Computed values

BAs (001) with a ScNi2 overlayer by r2SCAN with HSE06 band edges (remark: this method failed its lab check) → n-type barrier height 1.06 eV, p-type barrier height 0.70 eV
PdAs2 (111)/CaTiSiO5 (100) interface by r2SCAN+rVV10 with HSE06 band edges (remark: this method failed a lab check: a barrier's change between two metals on one substrate) → n-type barrier height 0.71 eV, p-type barrier height 4.03 eV
Si (110) with an Ir overlayer by r2SCAN with HSE06 band edges → n-type barrier height 0.62 eV, p-type barrier height 0.50 eV; vs measured: Ir on Si: Schottky barrier for electrons = 0.77 eV (300 K, n-type), Schottky barrier for holes = 0.25 eV ((001) face, laterally homogeneous, image-force corrected, I/V)
NiGe/Ge interface with NiGe(212) ∥ Ge(001) by HSE06 (remark: an idealized interface; the same calculation in r2SCAN failed its lab check) → Schottky barrier height for electrons 0.61 eV, Schottky barrier height to p-type material, φ_Bp 0.13 eV
GaN (0001) with a TaIr overlayer by r2SCAN with HSE06 band edges (remark: this method failed its lab check) → n-type barrier height 1.63 eV, p-type barrier height 1.52 eV
Si (001) with a BaSi6 overlayer by r2SCAN with HSE06 band edges (remark: this method failed its lab check) → n-type barrier height 0.58 eV, p-type barrier height 0.54 eV
P-6m2 ZrTe(10-11) on R-3c Ga2O3(10-11) by r2SCAN+rVV10 with HSE06 band edges (remark: this method failed a lab check: a barrier's change between two metals on one substrate) → n-type barrier height 0.35 eV, p-type barrier height 4.29 eV
ZrTe (11-20)/BaF2 (111) interface by r2SCAN+rVV10 with HSE06 band edges (remark: this method failed a lab check: a barrier's change between two metals on one substrate) → n-type barrier height 1.97 eV, p-type barrier height 6.87 eV
β-Ga2O3 (001) with an Os overlayer by r2SCAN with HSE06 band edges (remark: this method failed its lab check) → n-type barrier height 1.22 eV, p-type barrier height 2.97 eV
GaN (000-1) with an AuCu overlayer by r2SCAN with HSE06 band edges (remark: this method failed its lab check) → n-type barrier height 2.54 eV, p-type barrier height 0.61 eV
GaAs (001) with a VN overlayer by r2SCAN with HSE06 band edges (remark: this method failed a lab check: a barrier's change between two contacts on one III–V crystal; this method failed a lab check: a barrier's change between two nitrides or other such compounds on Si or Ge) → n-type barrier height 0.84 eV, p-type barrier height 0.38 eV
ScPt (111)/RuS2 (100) interface by r2SCAN+rVV10 with HSE06 band edges (remark: this method failed a lab check: a barrier's change between two metals on one substrate) → n-type barrier height 0.29 eV, p-type barrier height 1.46 eV